First-principles data

formula; system; theory; remark; result
Eu/AlGaAs₂(110) contact; -; r2SCAN; -; interface energy -2.50 J/m2
hexagonal Ti₂GaC(0001) with an orthorhombic Ag₃Sn(100) overlayer; -; r2SCAN+rVV10; -; "interface separation energy 3.62 J/m2; shortest interatomic distance across the interface 2.90 angstrom; work function difference (film minus the substrate) -0.32 eV"
Fm-3m Cu(110) on C2/c Nb2O5(100); -; r2SCAN+rVV10; -; "shortest interatomic distance across the interface 1.93 angstrom; dipole-induced potential shift at the interface -0.33 eV"
amorphous Ti0.6Al0.4O1.31N0.33 on monolayer MoS2; -; dielectric-dependent PBE0; "a learned potential made the glass; this method failed its lab check"; calculated Eg (insulator) 4.106 eV
Nb₃W/a-Al₂O₃; -; r2SCAN with HSE06 band edges; "a learned potential made the glass; doubtful"; p-type barrier height 4.504 eV
ML MoTe₂/W(110) interface; -; r2SCAN+rVV10; -; "unrelaxed work of adhesion 1.524 J/m2; interface distance d 2.645 angstrom; contact work function 5.101 eV; vacuum level change (sheet-covered minus bare surface) -0.835 eV"
Ni₃B/ZnO(101̄0) contact; -; r2SCAN; -; interface energy 1.84 J/m2
Mg in place of Ge or Si at the interface of Si0.5Ge0.5 on Si(111); 1.95×10¹⁴ per cm²; r2SCAN; the alloy is an ordered stand-in; "segregation energy from bulk Si -0.49 eV; energy of segregation to the interface from within Si₀.₅Ge₀.₅ 0.04 eV; energy to move the dopant from the silicon interior to the Si₀.₅Ge₀.₅ interior -0.54 eV"
crystalline OsRu/a-Al₂O₃, with 2 interfacial O atoms per nm²; -; r2SCAN; a learned potential made the glass; "vacuum work function of the electrode cleaved from the insulator 5.473 eV; unrelaxed W_sep 1.503 J/m2"
HfS2 on In2Se3-up; -; r2SCAN+rVV10 with HSE06 band edges; this method failed a lab check: barrier for holes; valence band offset (bottom layer relative to the top layer) -0.037 eV
body-centered cubic W(110) with a tetragonal Ni₃P(110) overlayer; -; r2SCAN+rVV10; -; "interface separation energy 4.26 J/m2; shortest interatomic distance across the interface 2.37 angstrom; work function difference (film minus the substrate) -0.10 eV"
hexagonal NbN(101̄0)/tetragonal CaO₂(001); -; r2SCAN+rVV10 with HSE06 band edges; this method failed a lab check: a barrier's change between two metals on one substrate; "n-type barrier height 3.91 eV; p-type barrier height 1.20 eV"